With HISS, we obtain for La2Zn2GeSn (P-6m2) a density of states within about 0.2 eV of the Fermi energy of 0.501 states/eV per atom.
Calculations on InGa3Sb2As2 (P3m1) with HSE06 yield a density of states within about 0.2 eV of the Fermi energy of 0.017 states/eV per atom.
With WC, we obtain for L12 TiIr3 (Pm-3m, no. 221) a density of states within about 0.2 eV of the Fermi energy of 0.685 states/eV per atom and a mean Fermi speed of 4.813 10⁵ m/s.
Calculations on MgPd5 (P-62m, no. 189) (in the RuPd5 lattice) with r²SCAN+rVV10 yield a density of states within about 0.2 eV of the Fermi energy of 1.112 states/eV per atom.
With LDA, we obtain for Ta3NbC2N2 (Pmm2, no. 25) a density of states within about 0.2 eV of the Fermi energy of 0.530 states/eV per atom.
Calculations on TaNb3Mo3Al (R3) with r2SCAN yield a density of states within about 0.2 eV of the Fermi energy of 0.608 states/eV per atom.
Calculations on CsCl-type YAl with vdW-DF-C09 yield a density of states within about 0.2 eV of the Fermi energy of 0.341 states/eV per atom and a mean Fermi speed of 5.487 10⁵ m/s.
In the lab, Ni5Al3 (Cmmm) shows a Young's modulus of 196 GPa. With PBEsol, we obtain for Ni5Al3 (Cmmm, no. 65) a density of states within about 0.2 eV of the Fermi energy of 0.485 states/eV per atom, a modulus of rigidity (Hill average) of 82.99 GPa, a Hill Young's modulus E_H of 216.6 GPa, a Poisson's ratio (Hill) of 0.305, a longitudinal sound speed in the polycrystalline material of 6.559 km s⁻¹ and a transverse sound velocity v_t of the polycrystalline aggregate of 3.477 km s⁻¹.
Calculations on Si5C (I-4m2, no. 119) (under an applied pressure of 2.5 GPa) with GFN1-xTB (tight binding) yield a density of states within about 0.2 eV of the Fermi energy of 0.068 states/eV per atom.
With PBEsol, we obtain for ZrAl3-type Pd3In (I4/mmm) (+1% biaxial strain in the (100) plane) (remark: doubtful: the average over energy may be far from the value at the Fermi level itself, and can even change the other way) a density of states within about 0.2 eV of the Fermi energy of 0.495 states/eV per atom.
Calculations on TaPd2 (Cmcm, no. 63) (ε_biax = +0.8% in the (001) plane) with HSE06 (remark: doubtful) yield a density of states within about 0.2 eV of the Fermi energy of 0.321 states/eV per atom, a strain energy of 2.781 meV atom⁻¹ and an average in-plane stress (σ_xx + σ_yy)/2 (tensile > 0) of 3.507 GPa.
With r²SCAN-L, we obtain for ZnTaPt2 (Pmm2, no. 25) a density of states within about 0.2 eV of the Fermi energy of 0.574 states/eV per atom and a mean Fermi speed of 4.733 10⁵ m/s.